First-principles data

compound  method  result
pseudomorphic W film on Ti(0001)  r2SCAN+rVV10  lower in-plane principal strain of the pseudomorphic layer, reference its own bcc (110) (tensile +) -7.4 %; maximum principal misfit strain against its own bcc (110) plane (positive in tension) 13.4 %; biaxial strain ε vs. fcc (111) at equal volume per atom (tensile > 0) 4.0 %
pseudomorphic W film on Rh(111)  r2SCAN+rVV10  lower in-plane principal strain of the pseudomorphic layer, reference its own bcc (110) (tensile +) -15.3 %; maximum principal misfit strain against its own bcc (110) plane (positive in tension) 3.8 %; biaxial strain ε vs. fcc (111) at equal volume per atom (tensile > 0) -4.9 %
pseudomorphic Co on Ta(110)  r2SCAN+rVV10  lower principal misfit strain (positive if stretched) (against its own hcp (0001)) 9.2 %; higher principal misfit strain (positive if stretched) (against its own hcp (0001)) 33.7 %; misfit strain εm, bcc (110) reference at equal volume per atom (tensile positive) 19.3 %
pseudomorphic Ta film on monolayer WS2  r2SCAN+rVV10  lower in-plane principal strain of the pseudomorphic layer, reference its own bcc (110) (tensile +) -3.8 %; maximum principal misfit strain against its own bcc (110) plane (positive in tension) 17.9 %; biaxial strain ε vs. fcc (111) at equal volume per atom (tensile > 0) 8.0 %
pseudomorphic Co film on Mo(110)  r2SCAN+rVV10  lower principal misfit strain (positive if stretched) (against its own hcp (0001)) 4.2 %; higher principal misfit strain (positive if stretched) (against its own hcp (0001)) 27.6 %; misfit strain εm, bcc (110) reference at equal volume per atom (tensile positive) 13.8 %
pseudomorphic Ta film on Rh(111)  r2SCAN+rVV10  lower in-plane principal strain of the pseudomorphic layer, reference its own bcc (110) (tensile +) -18.7 %; maximum principal misfit strain against its own bcc (110) plane (positive in tension) -0.4 %; biaxial strain ε vs. fcc (111) at equal volume per atom (tensile > 0) -8.7 %
pseudomorphic Nb film on Ti(0001)  r2SCAN+rVV10  lower in-plane principal strain of the pseudomorphic layer, reference its own bcc (110) (tensile +) -11.1 %; maximum principal misfit strain against its own bcc (110) plane (positive in tension) 8.9 %; biaxial strain ε vs. fcc (111) at equal volume per atom (tensile > 0) -0.2 %
pseudomorphic Ni film on Mo(110)  r2SCAN+rVV10  lower principal misfit strain (positive if stretched) (against its own fcc (111)) 4.7 %; higher principal misfit strain (positive if stretched) (against its own fcc (111)) 28.3 %; misfit strain εm, bcc (110) reference at equal volume per atom (tensile positive) 14.3 %
pseudomorphic V film on Ti(0001)  r2SCAN+rVV10  lower in-plane principal strain of the pseudomorphic layer, reference its own bcc (110) (tensile +) -1.6 %; maximum principal misfit strain against its own bcc (110) plane (positive in tension) 20.5 %; biaxial strain ε vs. fcc (111) at equal volume per atom (tensile > 0) 10.5 %